Q: What does HSE06+D3(BJ) give for Hf3Se4Te2 (space group C2/m) (at 0.5 GPa)?
A: The calculated Eg (direct) is 0.771 eV.

Task: estimate the B1WC result for CaCd3O4 (space group Cmmm, #65) (+1% equibiaxial strain in (001), other strain components zero).
Answer: calculated Eg (direct) 1.310 eV

Task: estimate the HSE06 result for Ta2BaK2O7 (space group I4/mmm, #139) (in the unit cell of K2SrTa2O7).
Answer: calculated Eg (direct) 3.945 eV and harmonic mean of the directional hole effective masses 1.549 m₀

Q: What does DSH give for ordered Mg0.5Cd0.5S (space group Amm2, #38)?
A: The calculated Eg (direct) is 3.600 eV.

Q: What does PBEsol give for AgCs2SbCl6 double perovskite?
A: The calculated Eg (direct) is 2.261 eV.

Q: What does LDA give for C32H22O2 (space group P21/c)?
A: The calculated Eg (direct) is 1.652 eV.

Task: estimate the GW (G0W0 from r2SCAN) result for ZnHg2SSe2 (space group Cmc2_1, #36).
Answer: calculated Eg (direct) 0.535 eV

Q: What does HSE06+D3(BJ) give for Sn4GeSSe9 (space group Cm, #8)?
A: The calculated Eg (direct) is 1.161 eV.